Computed values

compound  system  functional  remark  initial-state shift in the 2p binding energy of one germanium atom caused by the defect centered 0.9 Å away [eV]  defect-induced Si 2p XPS binding energy shift in the initial-state approximation, averaged over 2 atoms located 2.7 Å from the center of the defect [eV]  defect-induced O 1s XPS binding energy shift in the initial-state approximation, averaged over 2 atoms located 2.9 Å from the center of the defect [eV]  initial-state shift in the 2p binding energy of one germanium atom caused by the defect centered 3.0 Å away [eV]  defect-induced O 1s XPS binding energy shift in the initial-state approximation for the one atom of the lower-valued of 2 types located 3.3 Å from the center of the defect [eV]  initial-state O 1s core-level shift (CLS) in binding energy due to the defect for a single atom at 3.3 Å from its centre (higher in value of 2 inequivalent sites there) [eV]
SiO2/Si0.25Ge0.75(001) with the substrate at its relaxed lattice constant  Ge dangling bond (backed by two Si and one Ge) with added F (charge 0; 0.6 Å into the Si0.25Ge0.75 from the interface; nearest its centre are F at 0.9 Å, Ge at 0.9 Å and Si at 2.7 Å) in a stack  PBEsol on HSE06 geometries  atoms' shifts narrowly missed their lab check; one small model of the interface; the alloy is an ordered stand-in  0.35  -0.02  -0.03  0.05  -0.31  -0.06